Calculated properties

[DFT-PBEsol] RbLiO (P4/nmm): shear modulus (Hill average) = 12.35 GPa, Young's modulus (Hill average) = 27.84 GPa, elastic constant C11 = 77.91 GPa, elastic constant C12 = 5.25 GPa, elastic constant C13 = 4.80 GPa, elastic constant C33 = 3.87 GPa
[PET-OMAD-S (machine-learned potential)] InBNAs (R3m): shear modulus (Hill average) = 61.11 GPa, Young's modulus (Hill average) = 156.0 GPa, elastic constant C11 = 211.0 GPa, elastic constant C12 = 66.73 GPa, elastic constant C13 = 55.38 GPa, elastic constant C33 = 273.8 GPa